First-principles data

Q: What does r2SCAN+U give for Mg8FeMo15O32 [R-3m]?
A: The bulk modulus is 159 GPa.

Task: estimate the r2SCAN result for rhombohedral Tl2SrSe2 (thallium strontium selenide) [R-3m].
Answer: bulk modulus 22 GPa

Task: estimate the r2SCAN result for tetragonal Sc4Hf3N8 (scandium hafnium nitride) [I4/mmm].
Answer: bulk modulus 211 GPa

Q: What does r2SCAN give for MoRuB8 [Pmma]?
A: The bulk modulus is 290 GPa.

Q: What does r2SCAN give for cubic AgZnF3 (silver zinc fluoride) [Pm-3m]?
A: The bulk modulus is 99 GPa.

Task: estimate the r2SCAN result for Sm4Re3Al5 [C2221].
Answer: bulk modulus 106 GPa

Task: estimate the r2SCAN result for triclinic Li7GaNb2O10 (lithium gallium niobium oxide) [P-1].
Answer: bulk modulus 111 GPa

Q: What does r2SCAN give for triclinic Al6Na8HSi6O26Br [P1]?
A: The bulk modulus is 58 GPa.

Task: estimate the r2SCAN result for LaTa2VO9 [P21].
Answer: bulk modulus 133 GPa

Q: What does r2SCAN give for tetragonal Hf-Pt compound HfPt8 [I4/mmm]?
A: The bulk modulus is 259 GPa.

Task: estimate the r2SCAN+U result for orthorhombic LiMoO2 (lithium molybdenum oxide) [Cmc2_1].
Answer: bulk modulus 108 GPa

Task: estimate the r2SCAN+rVV10 result for Ga7P7H3Cl3 [Cm].
Answer: bulk modulus 41 GPa